We ran r2SCAN with HSE06's shift on non-crystalline lanthanum titanium silicon oxide (La0.53Ti0.33Si0.14O1.735) (remark: a learned potential made the glass) and found that its calculated Tauc gap is 4.655 eV and its refractive index at 633 nm is 2.050. We ran r2SCAN+rVV10 on amorphous Si22Se68S10 (remark: a learned potential made the glass) and found that its density is 3.407 g/cm³, its Young's modulus is 11.490 GPa, its mean coordination is 2.440, its mean bond length is 2.284 Å and its formation energy is -0.276 eV/atom. When non-crystalline Te-S-Sb (31 at.% S and 28 at.% Sb, balance Te) is calculated with r2SCAN with HSE06's shift (remark: a learned potential made the glass), the refractive index at 1550 nm is 3.957. We ran r2SCAN+rVV10 on non-crystalline tantalum gallium bismuth oxide (Ta0.69Ga0.26Bi0.05O2.19) (remark: a learned potential made the glass) and found that its harmonic heat capacity (100 K) is 0.138 J/(g K), its harmonic heat capacity (150 K) is 0.200 J/(g K), its harmonic heat capacity (200 K) is 0.248 J/(g K), its harmonic heat capacity (250 K) is 0.285 J/(g K), its harmonic heat capacity (300 K) is 0.312 J/(g K) and its harmonic heat capacity (400 K) is 0.349 J/(g K). When a-W-Hf-Ni (39 at.% Hf and 10 at.% Ni, balance W) is calculated with DFT (r2SCAN) (remark: a learned potential made the glass; some cells are partly ordered), the Kubo-Greenwood resistivity at 300 K is 161 μΩ cm. When non-crystalline tantalum bismuth germanium oxide (Ta0.5Bi0.45Ge0.05O2.025) is calculated with r2SCAN+rVV10 (remark: a learned potential made the glass; this method failed its lab check; its conductivities tend to be low), the Allen-Feldman thermal conductivity at 300 K is 0.566 W/(m K) and the thermal diffusivity at 300 K is 0.267 mm²/s. When non-crystalline titanium zirconium niobium oxide (Ti0.38Zr0.33Nb0.29O2.145) is calculated with r2SCAN+rVV10 (remark: a learned potential made the glass), the Cahill-Pohl minimum thermal conductivity at 300 K is 1.1 W/(m K), the Cahill-Pohl minimum thermal conductivity at high temperature is 1.3 W/(m K), the longitudinal speed of sound is 5.88 km/s and the transverse speed of sound is 3.08 km/s. When non-crystalline aluminum yttrium tantalum oxide (Al0.59Y0.22Ta0.19O1.69) is calculated with r2SCAN with HSE06's shift (remark: a learned potential made the glass), the calculated Tauc gap is 5.346 eV and the refractive index at 633 nm is 1.850. When non-crystalline Al39.7Si4.9O27.7N27.7 is calculated with r2SCAN+rVV10 (remark: a learned potential made the glass), the density is 3.10 g/cm³. When non-crystalline C:H (29 at.% H, 2.813 g/cm3) is calculated with r2SCAN+rVV10 (remark: a learned potential made the glass), the Young's modulus is 536.882 GPa, the mean coordination is 3.733, the mean bond length is 1.500 Å, the formation energy is 0.391 eV/atom and the pressure is 32.260 GPa. When non-crystalline silicon aluminum titanium oxide (Si0.55Al0.4Ti0.05O1.8) is calculated with r2SCAN with HSE06's shift (remark: a learned potential made the glass), the refractive index at 633 nm is 1.553. When non-crystalline zirconium tantalum niobium oxide (Zr0.61Ta0.33Nb0.06O2.195) is calculated with r2SCAN+rVV10 (remark: a learned potential made the glass), the mean Born charge (Nb) is 5.67 e, the mean Born charge (O) is -2.54 e, the mean Born charge (Ta) is 6.02 e and the mean Born charge (Zr) is 5.33 e. When an In-for-Hf substitution in non-crystalline La2Hf2O7 is calculated with hybrid DFT (HSE06) (remark: this method failed its lab check; a learned potential made the glass), the standard deviation over sites of the transition level above valence band (0/-1) is 0.26 eV, the standard deviation over sites of the transition level above valence band (-1/-2) is 0.36 eV, the standard deviation over sites of the transition level above valence band (-2/-3) is 0.52 eV and the standard deviation over sites of the transition level above valence band (-1/-3) is 0.27 eV. When non-crystalline Si0.63C0.192N0.178:H (27 at.% H, 2.032 g/cm3) is calculated with r2SCAN+rVV10 (remark: a learned potential made the glass), the harmonic heat capacity (100 K) is 0.257 J/(g K), the harmonic heat capacity (150 K) is 0.433 J/(g K), the harmonic heat capacity (200 K) is 0.589 J/(g K), the harmonic heat capacity (250 K) is 0.722 J/(g K), the harmonic heat capacity (300 K) is 0.832 J/(g K) and the harmonic heat capacity (400 K) is 0.993 J/(g K). We ran r2SCAN+rVV10 on non-crystalline Se-Ge-Si (25 at.% Ge and 11 at.% Si, balance Se) (remark: a learned potential made the glass) and found that its electronic dielectric constant is 6.09 and its static dielectric constant is 8.74. When an amorphous solid of 63.4% SiO2, 36.6% SrO by moles is calculated with r2SCAN+rVV10 (remark: a learned potential made the glass), the mean Born charge (O) is -1.73 e, the mean Born charge (Si) is 3.06 e and the mean Born charge (Sr) is 2.41 e. We ran r2SCAN+rVV10 on non-crystalline Se-S-Ge (30 at.% S and 16 at.% Ge, balance Se) (remark: a learned potential made the glass; its conductivities tend to be high) and found that its Cahill-Pohl minimum thermal conductivity at 300 K is 0.24 W/(m K), its Cahill-Pohl minimum thermal conductivity at high temperature is 0.25 W/(m K), its longitudinal speed of sound is 2.07 km/s and its transverse speed of sound is 1.12 km/s. When non-crystalline silicon phosphorus potassium oxide (Si0.67P0.28K0.05O2.065) is calculated with r2SCAN with HSE06's shift (remark: a learned potential made the glass), the calculated Tauc gap is 7.585 eV and the refractive index at 633 nm is 1.477. When non-crystalline titanium zirconium lanthanum oxide (Ti0.5Zr0.32La0.18O1.91) is calculated with r2SCAN+rVV10 (remark: a learned potential made the glass; this method failed its lab check; its conductivities tend to be low), the Allen-Feldman thermal conductivity (600 K) is 1.15 W/(m K). We ran r2SCAN+rVV10 on non-crystalline Ge-Te-Se-Ga (26 at.% Te, 21 at.% Se and 18 at.% Ga, balance Ge) (remark: a learned potential made the glass) and found that its harmonic heat capacity (500 K) is 0.280 J/(g K) and its harmonic heat capacity (600 K) is 0.281 J/(g K). We ran DFT (r2SCAN) on a-W-Al (29 at.% Al, balance W) (remark: a learned potential made the glass; some cells are partly ordered; this method failed its lab check) and found that its total thermal conductivity (100 K) is 1.78 W/(m K), its total thermal conductivity (150 K) is 2.51 W/(m K), its total thermal conductivity (200 K) is 3.22 W/(m K), its total thermal conductivity (250 K) is 3.93 W/(m K), its total thermal conductivity (400 K) is 6.08 W/(m K) and its total thermal conductivity (500 K) is 7.54 W/(m K). When a Mo-for-Hf substitution in non-crystalline HfSiO4 (average over sites) is calculated with hybrid DFT (HSE06) (remark: this method missed its lab check; a learned potential made the glass), the vertical level above valence band (charge +2 to +1) is 3.38 eV, the vertical level below conduction band (charge +2 to +1) is 2.56 eV, the vertical level above valence band (charge +1 to +2) is 0.64 eV, the vertical level below conduction band (charge +1 to +2) is 5.30 eV, the vertical level above valence band (charge +1 to 0) is 4.29 eV and the vertical level below conduction band (charge +1 to 0) is 1.65 eV. When non-crystalline silicon boron oxide (Si0.65B0.35O1.825) is calculated with r2SCAN+rVV10 (remark: a learned potential made the glass), the harmonic heat capacity (100 K) is 0.286 J/(g K), the harmonic heat capacity (150 K) is 0.434 J/(g K), the harmonic heat capacity (200 K) is 0.563 J/(g K), the harmonic heat capacity (250 K) is 0.674 J/(g K), the harmonic heat capacity (300 K) is 0.771 J/(g K) and the harmonic heat capacity (400 K) is 0.924 J/(g K). We ran DFT (r2SCAN) on a native O interstitial in non-crystalline SiO2 (average over sites) (remark: the same calculation in HSE06 failed its lab check; a learned potential made the glass) and found that its transition level above valence band (+1/0) is 0.18 eV, its transition level above valence band (0/-1) is 3.12 eV, its transition level above valence band (-1/-2) is 3.68 eV and its transition level above valence band (0/-2) is 3.40 eV. We ran r2SCAN+rVV10 on amorphous Hf52Y48 oxide (remark: a learned potential made the glass) and found that its density is 7.50 g/cm³. When non-crystalline Si35.1Y2.2O40.7N21.9 is calculated with hybrid DFT (HSE06) (remark: a learned potential made the glass), the calculated gap with tail states is 4.557 eV. We ran r2SCAN+rVV10 on non-crystalline titanium aluminum hafnium oxide (Ti0.5Al0.3Hf0.2O1.85) (remark: a learned potential made the glass; this method failed its lab check; its conductivities tend to be low) and found that its Allen-Feldman thermal conductivity (600 K) is 1.34 W/(m K). We ran r2SCAN+rVV10 on non-crystalline yttrium aluminum zirconium hafnium oxide (Y0.7Al0.11Zr0.1Hf0.09O1.595) (remark: a learned potential made the glass) and found that its harmonic heat capacity (500 K) is 0.506 J/(g K) and its harmonic heat capacity (600 K) is 0.521 J/(g K). We ran r2SCAN+rVV10 on non-crystalline Te-Ge-Si (18 at.% Ge and 12 at.% Si, balance Te) (remark: a learned potential made the glass) and found that its harmonic heat capacity (100 K) is 0.176 J/(g K), its harmonic heat capacity (150 K) is 0.201 J/(g K), its harmonic heat capacity (200 K) is 0.214 J/(g K), its harmonic heat capacity (250 K) is 0.221 J/(g K), its harmonic heat capacity (300 K) is 0.225 J/(g K) and its harmonic heat capacity (400 K) is 0.229 J/(g K). When a Fe interstitial defect in non-crystalline TiO2 (average over sites) is calculated with hybrid DFT (HSE06) (remark: this method missed its lab check; a learned potential made the glass), the vertical level above valence band (charge +4 to +3) is 2.31 eV, the vertical level below conduction band (charge +4 to +3) is 1.94 eV, the vertical level above valence band (charge +3 to +2) is 3.36 eV, the vertical level below conduction band (charge +3 to +2) is 0.88 eV, the vertical level above valence band (charge +2 to +3) is 1.26 eV and the vertical level below conduction band (charge +2 to +3) is 2.98 eV. We ran r2SCAN+rVV10 on non-crystalline IGZO (Zn:In:Ga = 55:24:21) (remark: a learned potential made the glass; this method failed its lab check; its conductivities tend to be low) and found that its Allen-Feldman thermal conductivity (100 K) is 0.450 W/(m K), its Allen-Feldman thermal conductivity (150 K) is 0.573 W/(m K), its Allen-Feldman thermal conductivity (200 K) is 0.654 W/(m K), its Allen-Feldman thermal conductivity (250 K) is 0.709 W/(m K), its Allen-Feldman thermal conductivity (400 K) is 0.791 W/(m K) and its Allen-Feldman thermal conductivity (500 K) is 0.816 W/(m K). When non-crystalline silicon calcium boron aluminum oxide (Si0.58Ca0.23B0.12Al0.07O1.675) is calculated with DFT (r2SCAN) (remark: a learned potential made the glass), the static dielectric constant is 5.960.